mBJ run on B4PAsSb2 in R3m, -1% uniaxial strain along [11-20] finished: calculated smallest direct gap = 1.813 eV